Simulation summary

TiCu$_{2}$Co$_{2}$ in I4/mmm / DFT-PBEsol / volume 12 Å³ per atom